| crystal | symmetry | system | method | remark | result |
|---|---|---|---|---|---|
| amorphous In-Ga-Zn-O (In:Ga:Zn = 1:3:6) | - | Zn atom (bonded to 4 O; 3.67 Å from the defect) at an O vacancy holding two H (charge 0; as two H on metals; the missing O was bonded to 4 Zn; nearest metals Zn at 1.8 Å, Zn at 2.1 Å, Zn at 2.4 Å, Zn at 2.8 Å and Ga at 3.4 Å) | DFT-r2SCAN | such values missed their lab check; a learned potential made the glass | nuclear quadrupole coupling constant C_Q of ⁶⁷Zn 27.5 MHz; asymmetry ηQ of the quadrupole coupling tensor 0.51 |
| the reaction Hf(N(CH3)2)Cp(NH)* → HfCp(NH)* + N(CH3)2* on Hf/N-terminated HfN(100) | - | - | harmonic transition-state theory on RPBE//rev-vdW-DF2 | - | lg(k_fwd/s⁻¹) at 200 °C -0.5; lg(k_fwd/s⁻¹) at 300 °C 1.9; lg(k_fwd/s⁻¹) at 400 °C 3.6; log10(k_rev/s⁻¹) at 300 °C, per site at unit coverages 3.3 |
| bare (-111) surface of monoclinic HfO2 | - | reacted WCl6 (split into Cl5W (on Hf and O) and Cl (on Hf)), coverage 0.76 × 10¹⁴ cm⁻² | r²SCAN on r²SCAN+rVV10 geometries | other products may be lower | vacuum level (VL) shift due to the adsorbate, referenced to the adsorbate-free surface 0.42 eV |
| monoclinic zirconium oxide | - | N(O)–N(O) center, charge +1, spin 1/2, on the O site with 3 Zr at a mean 2.09 Å and the O site with 3 Zr at a mean 2.09 Å, about C1 symmetry, nucleus: O with 3 Zr at 2.06 to 2.12 Å, 2.74 Å from the atom with the most spin | r²SCAN on HSE06 geometries | - | eQV_zz/h at the ¹⁷O nucleus -0.71 MHz; spin density integrated over the atom's Voronoi cell 0.019 electrons |
| amorphous In-Ga-Zn-O (In:Ga:Zn = 5:1:6) | - | O vacancy holding one H (charge 0; as H on metal; the missing O was bonded to 1 In, 1 Ga and 1 Zn; nearest metals Ga at 2.0 Å, In at 2.1 Å, Zn at 2.5 Å, Zn at 3.3 Å and Zn at 3.7 Å) | DFT-HSE06 | not checked against measurements; a learned potential made the glass; a separate and much higher structure than the next lower charge's; it may ionize in a larger cell | energy above the average of the two neighbouring charge states (positive values indicate a form that is never stable) 2.46 eV |
| (0001) face of β-Si3N4 bearing 6.0 NH2 and 6.0 NH per 100 Å² | - | reaction N-SiH(NMe2)2* + NH3 + NH3 → N-SiH(NH2)(NMe2)* + HNMe2 + NH3 (co-reactant's ligand exchange; following N-H* + SiH(NMe2)3 → N-SiH(NMe2)2* + HNMe2; the grafted Si is bonded to one NH of the surface), 1.50 nm² supercell | HSE06-D3(BJ)//r²SCAN+rVV10 | r2SCAN+rVV10 missed its lab check on barriers | energy barrier relative to the adsorbed reactants 1.61 eV; ETS relative to the separated reactants 0.92 eV; transition-state energy relative to the adsorbed products 1.38 eV |
| amorphous In-Ga-Zn-O (In:Ga:Zn = 3:2:1) | - | Zn atom (bonded to 4 O; to 5 O without the defect; 2.29 Å from the defect) at an O vacancy (charge +2; the missing O was bonded to 1 In, 1 Ga and 2 Zn; nearest metals In at 2.2 Å, Zn at 2.3 Å, Ga at 2.5 Å, Zn at 2.6 Å and In at 3.6 Å) | DFT-r2SCAN | not checked against measurements; a learned potential made the glass; includes a lasting rearrangement of the glass; without the cell's charged background, about 0.2 eV higher per unit of positive charge; with the core hole its sign may differ | initial-state contribution to the Zn 1s binding energy shift from the average over Zn atoms in the defect-free film 0.49 eV; initial-state ΔBE(Zn 1s) vs. the same atom without the defect 0.58 eV |
| SiCl3OH* splitting into SiCl3* and OH* on the (112) facet of tetragonal WSi2, Si-terminated, with 12.9 O per nm² preadsorbed | - | surface cell area 1.24 nm² | optB88-vdW//rev-vdW-DF2 | the same calculation in rev-vdW-DF2 missed its lab check on clean surfaces' barriers; the surface itself rearranges; the layer rearranges into a higher form than its reference, and a lower one may exist; may include a further rebuilding of the surface; only an estimate, as no saddle converged | reverse activation barrier from the separately adsorbed products 1.98 eV |
| 4H-SiC(000-1) terminated by one H per top-layer C atom, after adsorption of 3.1 HF nm⁻² | - | 0.98 nm² surface cell | r²SCAN+rVV10 | a rebuilt layer, which a real surface needn't reach; from a provisional projection; on the hexagonally stacked one of this polytype's two terraces | H-C ICOHP (avg.), added H attached to 1 C -9.28 eV; mean ICOBI per H–C bond, added H with 1 C neighbors 0.91 |
| a-SiO2 with 4.1 surface OH sites per nm² | - | band of the antisymmetric C-H stretch of CH2 bonded to C and N (one mode per cell) at the reacting site after the step O-H* + (O)2Hf(NEtMe)2* → (O)3Hf(NEtMe)* + HNEtMe (earlier: Hf(NEtMe)4 binds at O-H and loses NEtMe as HNEtMe, then the grafted group loses NEtMe as HNEtMe to another O-H), cell area 1.5 nm² | r²SCAN+rVV10 | such values missed their lab check in r2SCAN+rVV10; one small patch, and a learned potential made the glass; the product may have lower forms | vibrational frequency in the harmonic approximation 3030 cm-1; band position with Morse anharmonic correction 2895 cm-1; harmonic frequency of the deuterated isotopologue (D replacing H) 2244 cm-1 |
| tetragonal lead titanium oxide | P4mm, tetragonal | point defect Se(O), substitutional site 1b, coordination number 1 with Ti ligands, mean bond length at the site 1.76 Å | DFT-r2SCAN | - | unpaired-electron count n_unp at a net charge of +6 0.0; unpaired-electron count n_unp at a net charge of +1 1; unpaired-electron count n_unp at a net charge of 0 0.0; local magnetic moment on the Se atom in charge state +1, within its PAW sphere 0.31 Bohr magnetons |
| dangling bond on a Ge atom bonded to three O, with F added, near the interface of GeO2 on Ge(110) | - | a-GeO2 side of interface 2, d = 2.0 Å | DFT-HSE06 | one site in one model; the site was built around H, so may be tight; a lower structure may be missing; not checked against measurements | Eb,F (positive if bound) w.r.t. interstitial F 4.9 Å into amorphous GeO2 at EF = EV(Ge) 2.72 eV; E_bind(F) referenced to F interstitial 4.9 Å deep in a-GeO2, EF = (EV + EC)/2 of Ge, positive for binding 2.39 eV; F binding energy (positive if bound) relative to interstitial F 4.9 Å into amorphous GeO2, Fermi level at the CBM of Ge 1.97 eV |
| gas-phase dissociation Hf(OMe)3(OSiMe3) → Hf(OMe)2(OSiMe3) + OCH3 | - | - | PBE0-D3(BJ)//ωB97X-D3(BJ) | not checked against measurements | D_0 4.93 eV |
| thermal (plasma-free) ALD of W on W(110), WF6 + B2H6 chemistry | - | doses: 10 Pa for 2 s then 100 Pa for 10 s, with 5 s purges | a mean-field microkinetic model on rev-vdW-DF2 (worse than guessing on published processes) | this model missed its lab check; rests on which adsorbates are assumed to crowd each other; the film may be impure | onset temperature of the ALD window in a scan from 50 to 400 °C 275 °C; highest temperature of the ALD window, scanned from 50 to 400 °C 400 °C |
| H/Ge(001)-(2×1) | - | reaction SiH2Cl2(g) + H* → SiHCl2* + H2(g) (exchange with a surface group; the two bonds swap partners) at a surface Sn atom next to Ge, 2.56 nm² surface cell | ωB97M-V//r²SCAN+rVV10 | not checked against measurements | adsorption energy of the reactant before it reacts (negative values mean binding) -0.34 eV; reaction energy from separated reactants to separated products -0.40 eV; ΔE_rxn from the separated reactants to the adsorbed products, prior to desorption -0.48 eV; desorption energy of the gaseous product 0.09 eV |
| N2H4* → NH2NH* + H* on Ir(211) with 1.6 hfac ligands per nm² preadsorbed | - | 1.82 nm² cell, hfac: hexafluoroacetylacetonate | r²SCAN+rVV10//rev-vdW-DF2 | not checked against measurements | reaction energy E_rxn, non-interacting separate adsorbates 0.03 eV |
| alpha-gallium(III) nitride | - | Sc(Ga)–Zn(Ga) center, charge 0, spin 1/2, about Cs symmetry, nucleus: N with 3 Ga at 1.95 Å and 1 Zn at 2.22 Å, with the most spin | r²SCAN on HSE06 geometries | in a test radical the isotropic part was over 25% off the all-electron value | ¹⁴N isotropic hyperfine coupling constant 27.5 MHz; ¹⁴N dipolar HFCC A_dip (A∥ = A_iso + 2A_dip) 19.1 MHz |
| reaction AlH(CH3)2* → AlH(CH3)* + CH3* on Al/Ni-terminated NiAl(110) precovered with 1.2 iPr-amd per nm² | - | 1.64 nm² cell, iPr-amd: N,N'-diisopropylacetamidinate | harmonic transition-state theory on RPBE//rev-vdW-DF2 | - | lg(k_fwd/s⁻¹) at 200 °C 5.7; lg(k_fwd/s⁻¹) at 300 °C 6.8; lg(k_fwd/s⁻¹) at 400 °C 7.6; log10(k_rev/s⁻¹) at 300 °C, per site at unit coverages 9.5; log₁₀ of the reaction probability per gas-surface collision at 300 °C, without blocking by the layer -5.9 |
| reaction Co(iPr-dad)2(g) + 8 SiH2I2(g) → CoSi2(s) + 2 CH3CCH(g) + 3 C2H4(g) + 6 SiI2(g) + 4 HCN(g) + 10 H2(g) + 4 HI(g) | - | iPr-dad: 1,4-diisopropyl-1,4-diazabutadiene | optB88-vdW//rev-vdW-DF2 | this method missed its lab check, putting depositions too far uphill | reaction energy (electronic) 21.96 eV; reaction free energy at 200 °C with each gas at 1 bar 5.87 eV; reaction free energy at 300 °C with each gas at 1 bar 2.99 eV; reaction free energy at 400 °C with each gas at 1 bar 0.09 eV |
| boron-doped amorphous silica (4 B per 15 Si, Si30B8O72 supercell) | - | one HF molecule, min.-energy site, 1 cell, d(center–nearest atom) = 2.59 Å in pristine glass, min. contact d(H···O) = 1.69 Å | r²SCAN on r²SCAN+rVV10 geometries | not checked against measurements; the glass is a bond-switching model | solution energy E_sol (gas-phase reference, negative = bound) -0.45 eV |
| F on O's site in amorphous In-Ga-Zn oxide (In:Ga:Zn = 2:1:3) | - | charge +1, as a fluoride ion, with F bonded to Zn at 2.04 Å, Zn at 2.12 Å, In at 2.19 Å | DFT-r2SCAN | a learned potential made the glass | highest harmonic frequency from a partial Hessian of the defect atoms only 370 cm-1; QTAIM charge of that F atom -0.80 e |
| H-terminated InN(0001) | - | reaction N2H4(g) + H* → N2H3* + H2(g) (exchange with a surface group; the molecule's H atom bonds to the surface group's H atom, and the rest of the molecule stays on the surface) at a surface In atom, 0.75 ML H coverage, 1.30 nm² surface cell | r²SCAN+rVV10 | not checked against measurements; other bonds change too | activation barrier relative to the adsorbed state 0.86 eV; transition state energy with respect to the isolated reactants -1.12 eV; reverse barrier (from the adsorbed state) 0.70 eV; maximum uphill energy along the full pathway through desorption, from any state to any later one 0.89 eV |
| Zn2SnO4 (P4122) with Ta on 25% of the Sn sites (3.1×10²¹ cm⁻³) | - | periodic array of neutral dopants, at the undoped r2SCAN lattice, no spin-orbit coupling | LAK on r²SCAN geometries | not checked against measurements | EF relative to the CB edge (undoped host, equal number of excess electrons, jellium countercharge) 1.916 eV |
| pristine Ag(111) | - | ordered monolayer of the phosphonic acid C4H11O3P (R-PO(OH)2 → RPO3* + H2, R = butyl), molecular coverage 3.97 nm⁻², 2 per periodic cell | rev-vdW-DF2 | this kind of calculation missed its lab check; such changes were mostly too negative | work function change upon coating 0.52 eV |
| non-crystalline In-Zn oxide of metal composition In:Zn = 1:3 | - | O atom (bonded to 4 Zn; 3.46 Å from the defect) at an O vacancy holding one H (charge +1; as H on metal; the missing O was bonded to 4 Zn; nearest metals Zn at 1.9 Å, Zn at 2.0 Å, Zn at 2.1 Å, Zn at 2.7 Å and Zn at 3.4 Å) | HSE06 on r²SCAN geometries | such values missed their lab check; a learned potential made the glass | ¹⁷O QCC (C_Q) -1.87 MHz |
| bare Ru(0001) | - | O atom (bonded to C and Ti, and to Ru of the surface; one of 3 alike) of intact adsorbed Ti(OiPr)4, coverage 0.63 per nm² | RPBE ΔSCF on r²SCAN+rVV10 geometries | its lab check passed, but had no case like this | O 1s BE (vs. EF, one-point calibration to experiment) 531.58 eV |
| amorphous SrTiO3 with one added Mo atom | - | Fermi level in the centre of the gap | PBEsol on r²SCAN geometries | not checked against measurements; a learned potential made the glass; this method may prefer other sites | equilibrium charge state 4 e |
| gaseous InCl(NEt2) | - | name: chloro(diethylamido)indium | binary-encounter-Bethe (BEB) theory on G0W0 levels//ωB97X-D3(BJ) | not checked against measurements | σ_ion (total, electron impact, 10 eV) 0.386 Å²; σ_ion (total, electron impact, 12 eV) 1.65 Å²; σ_ion (total, electron impact, 15 eV) 4.24 Å²; σ_ion (total, electron impact, 20 eV) 9.14 Å²; σ_ion (total, electron impact, 30 eV) 16.0 Å²; σ_ion (total, electron impact, 50 eV) 21.5 Å² |
| the reaction HCN* → CH* + N* on Sc/Si-terminated ScSi(010) (axes c < a < b) | - | - | r²SCAN+rVV10//rev-vdW-DF2 | not checked against measurements | reaction energy E_rxn, non-interacting separate adsorbates -0.24 eV |
| F-terminated α-Al2O3(0001) (15.3 F/nm²) | - | ligand transfer F* + SiFCl3 → Cl* + SiF2Cl2, which hands Cl to a top Al atom (originally bonded to 3 O and 3 F), 1.37 nm² surface cell | RPBE//r²SCAN+rVV10 | not checked against measurements; a surface atom is also pulled from its site; the product has a lower form | reaction energy from the separated reactants to the separated products 1.91 eV; product desorption energy -0.36 eV |
| amorphous In-Ga oxide (In:Ga = 1:2) | - | O atom (neighbours Ga at 1.90 Å (which has 3 O), Ga at 1.91 Å (5 O), In at 2.14 Å (6 O); 2.98 Å from the defect) at an O vacancy holding one H (charge -1; as H on metal; the missing O was bonded to 3 Ga; nearest metals Ga at 1.9 Å, Ga at 2.2 Å, Ga at 2.5 Å, Ga at 2.5 Å and Ga at 2.9 Å) | r²SCAN ΔSCF | not checked against measurements; a learned potential made the glass; metals trap two of the electrons, and in HSE06 such forms are almost never as stable as charge +1; includes a lasting rearrangement of the glass; without the cell's charged background, about 0.2 eV higher per unit of positive charge | ΔEB(O 1s) with respect to the pristine-film O average -0.41 eV |
| non-crystalline Ga-Zn oxide of metal composition Ga:Zn = 1:2 | - | O atom (bonded to 1 Ga and 3 Zn at 1.84 to 2.09 Å) (the lower in coupling of 2 such), quenched structure 5, no defects | HSE06 on r²SCAN geometries | such values missed their lab check; a learned potential made the glass | ¹⁷O QCC (C_Q) -2.96 MHz |